Calculated properties

At the r²SCAN molecular dynamics level, one impact of a neutral 25 eV Ne atom on bare monoclinic HfO2(-111) (incident along the normal, on a line that passes 0.80 Å from O 1.2 Å below the top and 1.59 Å from Hf 1.2 Å below the top, slab at 0 K) (remark: not checked against measurements; one trajectory, not a mean) shows a relaxed depth of the Ne that stays (below the host's highest atom, negative above it) of 2.0 Å, a distance from the Ne that stays to the nearest Hf atom (after relaxing) of 2.26 Å, a number of the slab's bonds left broken (between the atoms that remain, after relaxing) of 1 and a number of new bonds in the slab (between the atoms that remain, after relaxing) of 0.00.